Simulation summary

BaSrPBr (R3m) by PET-OMat-S+D3(BJ) (machine-learned potential) -> lowest optical phonon at the zone centre (negative if imaginary) 68.17 cm⁻¹